Computed values

- FeNiSi (space group Cmcm): r²SCAN (remark: not the ground state) N(E) within ~0.4 eV of E$_{F}$ 0.569 states/eV per atom, spin polarization near the Fermi level -38.36 %, largest local spin magnetic moment μ$_{spin}$ 2.124 μB
- EuB6 (space group Pm-3m): GGA-PBEsol N(E) within ~0.4 eV of E$_{F}$ 1.004 states/eV per atom, spin polarization near the Fermi level 95.20 %, largest local spin magnetic moment μ$_{spin}$ 6.479 μB